Simulation summary

RuNbP2 (P3m1), at 6 GPa by DFT-r2SCAN → density of states within about 0.2 eV of the Fermi level 0.788 states/eV per atom, mean Fermi velocity 3.752 10⁵ m/s
TiNbMo2 intermetallic (Fm-3m) by DFT-PBEsol → density of states within about 0.2 eV of the Fermi level 1.082 states/eV per atom, mean Fermi velocity 5.125 10⁵ m/s, Drude plasma energy (mean over directions) 7.807 eV, resistivity times mean free path, ρλ (mean over directions) 5.173 10⁻¹⁶ Ω m²
titanium tantalum niobium nitride (TiTaNb2N4) (R-3m) by LAK → density of states within about 0.2 eV of the Fermi level 0.399 states/eV per atom
AuCuAl4 intermetallic (I422), +2% strain along [001], no Poisson relaxation by DFT-PBE → density of states within about 0.2 eV of the Fermi level 0.353 states/eV per atom
hafnium zirconium tungsten carbide (Hf2ZrWC4) (C2/m) by DFT-PBE → density of states within about 0.2 eV of the Fermi level 0.303 states/eV per atom
CoCu intermetallic (Cmmm) by DFT-PBEsol → density of states within about 0.2 eV of the Fermi level 1.008 states/eV per atom, mean Fermi velocity 3.162 10⁵ m/s, spin polarisation near the Fermi level -66.50 %, largest spin moment on one atom 1.550 μB
hafnium zirconium titanium nitride (Hf2ZrTiN4) (P2/m) by DFT-PBE → density of states within about 0.2 eV of the Fermi level 0.392 states/eV per atom
MnAs (P63/mmc), started as P63/mmc by DFT-PBEsol → density of states within about 0.2 eV of the Fermi level 0.711 states/eV per atom, mean Fermi velocity 3.598 10⁵ m/s, spin polarisation near the Fermi level -13.44 %, largest spin moment on one atom 2.464 μB, energy relative to the Pnma structure 96.04 meV/atom [experimental value: ordered moment 2.7 μB (NiAs type, powder, for Mn, 293 K, magnetic form factor extrapolated to zero scattering vector, neutron diffraction)]
W3GeSi5 (Fmm2), +4.5% biaxial (001) strain at constant perpendicular cell length by DFT-PBEsol (remark: doubtful: the average over energy may be far from the value at the Fermi level itself, and can even change the other way) → density of states within about 0.2 eV of the Fermi level 0.110 states/eV per atom
MnPtCoPd intermetallic (P4mm), at the lattice parameters of MnFeCoPd by WC → density of states within about 0.2 eV of the Fermi level 1.212 states/eV per atom, mean Fermi velocity 2.322 10⁵ m/s, spin polarisation near the Fermi level -47.21 %, largest spin moment on one atom 3.377 μB
zirconium carbide (ZrC) (P6_3/mmc), NiAs-type starting geometry by rSCAN → density of states within about 0.2 eV of the Fermi level 0.251 states/eV per atom, mean Fermi velocity 4.367 10⁵ m/s, energy relative to the rocksalt structure 568.2 meV/atom
TiTa intermetallic (Cmmm) by RPBE → density of states within about 0.2 eV of the Fermi level 1.701 states/eV per atom, mean Fermi velocity 3.656 10⁵ m/s
Hg2AsI (R3m) by DFT (LDA) → density of states within about 0.2 eV of the Fermi level 0.065 states/eV per atom, shear modulus (Hill average) 7.05 GPa, Young's modulus (Hill average) 19.92 GPa, elastic constant C33 47.86 GPa, elastic constant C44 2.42 GPa
B2 RhAl (Pm-3m) by DFT-r2SCAN → density of states within about 0.2 eV of the Fermi level 0.254 states/eV per atom, mean Fermi velocity 5.992 10⁵ m/s, shear modulus (Hill average) 100.7 GPa, Young's modulus (Hill average) 260.5 GPa, elastic constant C11 318.3 GPa, elastic constant C12 157.1 GPa
titanium molybdenum nitride (TiMo3N4) (P-6m2), uniaxial strain ∥ [11-20]: +1.6% by DFT-PBEsol → density of states within about 0.2 eV of the Fermi level 0.452 states/eV per atom, energy relative to the unstrained cell 3.818 meV/atom, uniaxial stress, positive in tension 7.854 GPa
ThPd intermetallic (Pnma) by r2SCAN+D3(BJ)+SOC → density of states within about 0.2 eV of the Fermi level 0.816 states/eV per atom